Calculated properties

| formula | system | method | remark | result |
|---|---|---|---|---|
| polar orthorhombic Hf₀.₅Zr₀.₅O₂ (space group Pca2_1) with 6.25% of the cations replaced by Y and 6.25% by Ta | (001) film at 0% biaxial strain, one quasi-random Hf14Zr14Y2Ta2O64 cell, single domain, axis 1 the long one and 3 along the polarization as counted from fluorite | DFT (PBEsol) | not checked against measurements | elastic constant C11 367 GPa; elastic constant C22 381 GPa; elastic constant C33 369 GPa; elastic constant C23 128 GPa; elastic constant C13 114 GPa; elastic constant C12 146 GPa |
| In-doped wurtzite Al₀.₆₇Sc₀.₃₃N with In on 2.08% of cation sites | stress-free, one quasi-random Al31Sc16InN48 cell, single domain | r2SCAN+rVV10 | not checked against measurements | elastic constant C11 309 GPa; elastic constant C12 150 GPa; elastic constant C13 134 GPa; elastic constant C33 208 GPa; elastic constant C44 101 GPa |
| scandium-doped ZrO₂ in the polar Pca2_1 phase, Sc on 6.25% of cation sites with compensating V_O on 1.56% of O sites | (111) film at -3% biaxial strain, one quasi-random Zr30Sc2O63 cell, single domain, axis 1 the long one and 3 along the polarization as counted from fluorite | r2SCAN meta-GGA | not checked against measurements | elastic constant C11 405 GPa; elastic constant C22 397 GPa; elastic constant C33 390 GPa; elastic constant C23 138 GPa; elastic constant C13 140 GPa; elastic constant C12 180 GPa |
| Zn-doped wurtzite BeO with Zn on 8.33% of cation sites | stress-free, one quasi-random Be44Zn4O48 cell, single domain | DFT (PBEsol) | not checked against measurements | elastic constant C11 397 GPa; elastic constant C12 128 GPa; elastic constant C13 99 GPa; elastic constant C33 429 GPa; elastic constant C44 121 GPa |